At the rigid-ion Morse (force field) level, Si$_{5}$Ge$_{3}$O$_{16}$ in P1 shows an energy of mixing from SiO2 and GeO2 in the C2/c structure of 9.676 meV/atom.